At the r2SCAN meta-GGA level, LiCuIn4As2S4 in Pmn21 shows an E_form of -0.7 eV atom⁻¹.

At the BLYP level, CrIr3 in Pm-3m shows a density of states N(E) averaged over approximately E_F ± 0.4 eV of 0.800 states/eV per atom, a spin polarization ratio near the Fermi energy of 35.66 % and a largest on-site spin moment of 1.706 μ_B.

At the r2SCAN meta-GGA level, a neutral Cu vacancy (site 3 of 3) in Mg4IrCu3 in P4/mmm (32-atom cell) shows a density of states N(E) averaged over approximately E_F ± 0.4 eV of 0.360 states/eV per atom.

According to HISS, a film, in (100) orientation, of TaWAu (about 8 Å thick, with Cu for the outermost Au) has a density of states N(E) averaged over approximately E_F ± 0.2 eV of 0.514 states/eV per atom.

According to r2SCAN meta-GGA, the (10-10) surface of Ti5Co7 in P-3m1 (8.2 Å film) (remark: doubtful) has a surface energy per unit area of 2.5 J m⁻².

At the HSE06 hybrid DFT level, Ga substituting for In (site 5 of 8) in In8N5P3 in Pm (1 in 16) shows a density of states N(E) averaged over approximately E_F ± 0.4 eV of 0.051 states/eV per atom.

According to r2SCAN meta-GGA, CoRh3As4S4 in R3 has a strong-absorption edge at α = 10 × 10⁴ cm⁻¹ of 1.694 eV, a 589 nm reflectivity of 51.28 %, a n(589 nm) of 5.338, an extinction coefficient κ (λ = 589 nm) of 1.913, a n(193 nm) of 1.337 and an extinction coefficient κ (λ = 193 nm) of 2.235.

At the r2SCAN meta-GGA level, a Na atom occupying a Nb lattice site (site 2 of 2) in 1T''-niobium ditelluride (1 in 9) shows a unit-cell edge length a of 14.95 Å, a b-axis length of 3.776 Å, a c of 9.546 Å, a ⟨d_NN⟩ (dopant site, 6-fold coordination) of 3.007 Å and a change in average atomic volume of 1.218 %.

According to r2SCAN meta-GGA, a (0 1 0)-oriented surface of Ag2HgGeS3Se in Cm (4.0 Å film) has an electron affinity of 4.0 eV.

According to DFT (PBEsol), CaZrAsPO8 in Cm has a transverse sound velocity v_t of the polycrystalline aggregate of 3.136 km s⁻¹ and an elastic-constant Debye temperature T_D of 433.4 K.

At the DFT (PBEsol) level, a Ge atom occupying an As lattice site in Co2AsO4Cl in P21/m (1 in 4) shows a net spin magnetization integrated over the cell of 25 μ_B and a largest on-site spin moment of 2.519 μ_B.

According to DFT-LDA, an atomically thin sheet of InSb5Se4Te5 in Cm (1 layer) has a direction-averaged hole mass m_h (harmonic mean) of 0.452 mₑ.